Calculated properties

CaZn2AlSi (space group I4mm)
functional: r²SCAN
bulk modulus: 70 GPa